First-principles data

## Ca2LaGa6 (P6/mmm)
r2SCAN meta-GGA results
closest Ga–Ga contact distance: 2.44 Å
Ca–Ga nearest-neighbor distance: 3.32 Å
La–Ga nearest-neighbor distance: 3.32 Å

## La3AuIn2 (P4/mmm)
r2SCAN meta-GGA results
La–Au nearest-neighbor distance: 3.26 Å
La–In nearest-neighbor distance: 3.44 Å

## Sr3Pt3Ge (C2/m)
r2SCAN meta-GGA results
Pt–Ge nearest-neighbor distance: 2.49 Å
closest Pt–Pt contact distance: 2.72 Å
Sr–Pt nearest-neighbor distance: 3.10 Å
Sr–Ge nearest-neighbor distance: 3.19 Å

## HfTe (Pnma)
r2SCAN meta-GGA results
Hf–Te nearest-neighbor distance: 2.88 Å

## Ba2MgRe2N6 (R-3m)
r2SCAN meta-GGA results
Re–N nearest-neighbor distance: 1.77 Å
Mg–N nearest-neighbor distance: 2.20 Å
Ba–N nearest-neighbor distance: 3.05 Å

## Rb2NaOBr (P4/mmm)
r2SCAN+rVV10 results
Na–O nearest-neighbor distance: 2.20 Å
Rb–O nearest-neighbor distance: 2.80 Å
Rb–Br nearest-neighbor distance: 3.56 Å

## Mn2PdCuSb2 (R3m)
r2SCAN meta-GGA results
Cu–Sb nearest-neighbor distance: 2.62 Å
Mn–Cu nearest-neighbor distance: 2.66 Å
Mn–Pd nearest-neighbor distance: 2.66 Å

## Na2Ba6Si4O15 (P21/c)
r2SCAN meta-GGA results
Si–O nearest-neighbor distance: 1.60 Å
Na–O nearest-neighbor distance: 2.30 Å
Ba–O nearest-neighbor distance: 2.55 Å

## Li2Sr3In (P-3m1)
r2SCAN meta-GGA results
Li–Sr nearest-neighbor distance: 3.48 Å
Sr–In nearest-neighbor distance: 3.51 Å

## SrIr3Cu2 (P6/mmm)
r2SCAN meta-GGA results
Ir–Cu nearest-neighbor distance: 2.57 Å
Sr–Cu nearest-neighbor distance: 3.06 Å

## Pd3Au3Al (Cmmm)
r2SCAN meta-GGA results
Pd–Al nearest-neighbor distance: 2.53 Å
Au–Al nearest-neighbor distance: 2.65 Å
Pd–Au nearest-neighbor distance: 2.71 Å
closest Au–Au contact distance: 2.83 Å

## K3Nb3Si2O13 (P-62c)
r2SCAN meta-GGA results
Si–O nearest-neighbor distance: 1.61 Å
Nb–O nearest-neighbor distance: 1.95 Å
K–O nearest-neighbor distance: 2.84 Å